| Compound | System | Method | Remark | Result |
|---|---|---|---|---|
| free-standing rutile (P42/mnm) TiO2(001) slab with 5 cation layers | clean surface | HSE06 on r²SCAN+rVV10 geometries | this method missed its lab check; the k-mesh can miss a band edge | ionisation energy I from bulk Ev (mean of top and bottom faces) 6.24 eV |
| a free-standing (101) film of 8 cation layers cut from polar orthorhombic (Pca21) ZrO2 | polar axis c, with 3 × (O replaced by 2 F) on each face per 37 Å² cell | one-shot HSE06 on r²SCAN+rVV10 orbitals and geometries | not checked against measurements; it may have no barrier to the lower form; only metastable; the k-mesh can miss a band edge | ionisation energy of the positively polarised face 9.41 eV; ionization energy (IE) at the face with negative polarization charge 10.45 eV; EA (positive polar face) 4.38 eV; depth of the conduction band minimum below the vacuum level of the negative polar face 5.42 eV; calculated Eg (counting any surface states) 5.03 eV |
| slab model of the monoclinic HfO2 (001) surface (P21/c, free-standing, 7 cation layers) | clean surface | r²SCAN+rVV10 | the same calculation in HSE06 missed its lab check; the k-mesh can miss a band edge | ionisation energy I from bulk Ev (mean of top and bottom faces) 7.76 eV |
| unsupported (010) nanosheet comprising 4 cationic layers of orthorhombic Pca21-Hf0.5Zr0.5O2 | polarization along c, alternating Hf and Zr planes, 2 O per 27 Å² cell on each surface replaced by 2 F each | one-shot HSE06 on r²SCAN+rVV10 orbitals and geometries | not checked against measurements; it may have no barrier to the lower form; only metastable; the k-mesh can miss a band edge | ionisation potential referenced to the higher of the two faces' vacuum levels 10.62 eV; IP (surface with the lower vacuum level) 8.52 eV; electron affinity χ on the side with the higher vacuum level 4.91 eV; electron affinity (E_vac − EC), lower-E_vac surface 2.81 eV; calculated Eg (counting any surface states) 5.71 eV |